intermetallic Ca2AgIn (Fm-3m), Hg-on-Ag substitution, 1 in 8
functional: DFT (r2SCAN)
density of states within about 0.4 eV of the Fermi level: 0.575 states/eV per atom

GeSi3C3Sn (P1), N-on-C substitution (site 6 of 6), 1 in 12
functional: r²SCAN+SOC
density of states within about 0.4 eV of the Fermi level: 0.142 states/eV per atom